| Compound | Space group | System | Functional | Typical Al–Al nearest-neighbor distance [Å] | Typical distance d(Al–Ta) to the closest Ta atom [Å] | Typical distance d(Al–C) to the closest C atom [Å] | Typical Ta–Ta nearest-neighbor distance [Å] | Typical distance d(Ta–C) to the closest C atom [Å] | Typical C–C nearest-neighbor distance [Å] |
|---|---|---|---|---|---|---|---|---|---|
| TaC | Fm-3m | randomly placed Al atoms on Ta sites, 5.8 per 100 lattice sites, or 12% of the Ta sites | GGA-PBEsol | 3.06 | 3.07 | 2.15 | 3.11 | 2.20 | 3.09 |